DFT results

Crystal & Space group & Theory & Remark & Result \\
\hline
Ba$_4$Ta$_2$O$_9$(10$\bar{1}$2) (P6$_3$/m) covered by ZrSiO$_4$(100) (I4$_1$/amd) & - & r2SCAN+rVV10 with HSE06 band edges & - & barrier height for holes going from ZrSiO$_4$ to Ba$_4$Ta$_2$O$_9$ -0.858 eV; barrier height for electrons going from Ba$_4$Ta$_2$O$_9$ to ZrSiO$_4$ 0.0318 eV \\
AlB$_2$(10$\bar{1}$2) (P6/mmm)/BaSnO$_3$(100) (Pm$\bar{3}$m) interface & - & r2SCAN+rVV10 & this method failed a lab check: work of separation & ideal work of separation (W$_{sep}$) 2.19 J/m² \\
Ga$_{0.0625}$In$_{0.9375}$As/AlSb$_{0.8125}$As$_{0.1875}$ grown on AlAs$_{0.375}$Sb$_{0.625}$(001) & - & HSE06+SOC & - & barrier height for electrons going from Ga0.0625In0.9375As to AlSb0.8125As0.1875 1.17 eV; barrier height for holes going from Ga0.0625In0.9375As to AlSb0.8125As0.1875 -0.150 eV; theoretical E$_g$(Ga0.0625In0.9375As) 0.334 eV; theoretical E$_g$(AlSb0.8125As0.1875) 1.36 eV \\
P63mc AlN(0001)A on C2/m MnPS3(001), fit 2 & - & r2SCAN+rVV10 with HSE06 band edges & - & barrier height for holes going from AlN to MnPS$_3$ -0.943 eV; barrier height for electrons going from MnPS$_3$ to AlN 1.71 eV \\
Au(111)–MoSe$_2$ monolayer interface & - & r2SCAN+rVV10 & - & work per unit area to rigidly separate the interface 0.672 J/m²; monolayer–substrate separation 2.85 angstrom; WF of the contact 5.24 eV; vacuum-level shift ΔE$_{vac}$ upon sheet adsorption -0.685 eV \\
Zr$_3$Te(001) surface & I$\bar{4}$, No. 82 & r²SCAN & - & workfunction 3.23 eV \\
ordered HgIn$_{0.25}$Ga$_{1.75}$O$_4$ & C2/m, No. 12 & r2SCAN+rVV10 & - & ρ 8.28 g/cc; decomposition energy ΔE$_d$ (compound minus competing phases) 44 meV atom⁻¹; cohesive energy 4.18 eV atom⁻¹ \\
P-3m1 MgBr2(0001) on P63/mmc WS2(0001) & - & r2SCAN+rVV10 with HSE06 band edges & - & barrier height for holes going from MgBr$_2$ to WS$_2$ -2.42 eV; barrier height for electrons going from WS$_2$ to MgBr$_2$ 1.54 eV \\
TiGe$_2$(010) (Fddd)/BP(110) (F$\bar{4}$3m) & - & r2SCAN+rVV10 with HSE06 band edges & this method failed a lab check: a barrier's change between two metals on one substrate & n-SBH 1.09 eV; p-SBH 0.857 eV \\
Cu$_2$O(111) (Pn$\bar{3}$m) covered by ZnGa$_2$O$_4$(111) (Fd$\bar{3}$m), coincidence cell 2 & - & r2SCAN+rVV10 with HSE06 band edges & - & barrier height for holes going from ZnGa$_2$O$_4$ to Cu$_2$O -1.57 eV; barrier height for electrons going from Cu$_2$O to ZnGa$_2$O$_4$ 0.901 eV \\
TaS$_2$(0001) (P6$_3$/mmc)/BaO(100) (Fm$\bar{3}$m) interface & - & r2SCAN+rVV10 & this method failed a lab check: work of separation & ideal work of separation (W$_{sep}$) 0.719 J/m² \\
Lu$_2$Hf$_4$Ga$_3$N$_3$(110) surface & Cmcm, No. 63 & r²SCAN & - & specific surface energy 1.82 J/m² \\
TaC(100) (Fm$\bar{3}$m)/VN(100) (Fm$\bar{3}$m) interface & - & r2SCAN+rVV10 & - & ideal work of separation (W$_{sep}$) 1.43 J/m²; shortest nearest-neighbor distance across the interface 1.98 angstrom; contact potential difference Φ(TaC) − Φ(VN) 0.0475 eV \\
CaF$_2$(111) (Fm$\bar{3}$m)/ZrSe$_2$(0001) (P$\bar{3}$m1) interface & - & r2SCAN+rVV10 & - & ideal work of separation (W$_{sep}$) 0.293 J/m²; shortest nearest-neighbor distance across the interface 3.37 angstrom; dipole potential step across the interface 0.401 eV \\
SrCaSn(001) (Pnma) covered by Sr$_2$Sn(001) (Pnma) & - & r2SCAN+rVV10 with HSE06 band edges & - & barrier height for holes going from Sr$_2$Sn to SrCaSn 0.0283 eV; barrier height for electrons going from SrCaSn to Sr$_2$Sn -0.0632 eV \\
AlAs0.375Sb0.625/Hg0.3125Zn0.6875Se0.3125Te0.6875 on ZnTe(110) & - & HSE06+SOC & - & barrier height for holes going from AlAs$_{0.375}$Sb$_{0.625}$ to Hg$_{0.3125}$Zn$_{0.6875}$Se$_{0.3125}$Te$_{0.6875}$ 0.163 eV; theoretical E$_g$(AlAs$_{0.375}$Sb$_{0.625}$) 1.47 eV; theoretical E$_g$(Hg$_{0.3125}$Zn$_{0.6875}$Se$_{0.3125}$Te$_{0.6875}$) 1.03 eV \\